Computed values

Formula & Case & Theory & Remark & log10(R_Ru(0001)/R_TiO$_{2}$) for uptake at 250 °C & log10(R_Ru(0001)/R_TiO$_{2}$) for uptake at 350 °C \\
\hline
bare Ru(0001) vs. a-TiO$_{2}$ (4.1 OH/nm²) & initial uptake of bis(ethylcyclopentadienyl)ruthenium after the inhibitor butanal (100 Pa; a full layer wherever it stays), precursor at 10 Pa & transition-state theory on optB88-vdW//r²SCAN+rVV10 (no better than guessing on published processes) & r2SCAN+rVV10 missed its lab check on sticking probabilities; first steps on ideal surfaces, not a film's selectivity; one patch of a glass that a learned potential made; this approach missed its lab check on selectivity; uptake on Ru(0001) is rough; uptake on TiO2 is rough & -0.6 & -1.2 \\